Calculated properties

Compound  Space group  Case  Functional  Defect formation energy [eV]
orthorhombic PtSi  Pnma  neutral Si vacancy, 32-atom cell, Pt-rich  GGA-PBE  -0.6
tetragonal PdO  P4₂/mmc, tetragonal  neutral oxygen interstitial, 32-atom supercell, Pd-rich conditions  MACE-MPA-0 (machine-learned potential)  2.2